crystal, space group, system, method, remark, result
yttrium boride YB6, Pm-3m, -, LAK, -, density of states N(E) averaged over approximately E_F ± 0.2 eV 0.117 states/eV per atom
RhCu4Al5 intermetallic, C2/m, -, MACE-MPA-0 (machine-learned potential), without LO-TO splitting, highest optical phonon frequency at Γ 378 cm^-1
ordered Mg0.5Zn0.5Ge0.5Si0.5As2, I-4, +2.4% strain applied along the [110] axis, DFT (PBEsol), -, strain energy 3.195 meV/atom; uniaxial stress (tension positive) 1.855 GPa
HfCoGa2 intermetallic, Cmcm, -, HSE06 hybrid DFT, -, density of states N(E) averaged over approximately E_F ± 0.2 eV 0.325 states/eV per atom
hafnium titanium carbide HfTi2C2, P3m1, under an applied pressure of 5 GPa, r2SCAN meta-GGA, -, volume change -3.148 %
C6H4F8N2O6, P-1, -, vdW-DF, doubtful, hole effective mass (harmonic mean over directions) 7.135 mₑ
CdBe3Se2Te2, R3m, -, HSE06 hybrid DFT, -, density 5.104 g cm⁻³; avg. NN distance r_NN 2.336 Å; a 3.975 Å; cell length c 39.41 Å; average distance from the Be site to its 4 nearest neighbors 2.387 Å
francium chromium sulfide FrCrS2, R-3m, -, DFT (PBEsol), -, c33 112.3 GPa; c44 34.73 GPa; maximum local spin moment 2.882 μ_B; ν_H 0.245; polycrystalline P-wave velocity 4.169 km/s; polycrystalline transverse sound velocity 2.423 km/s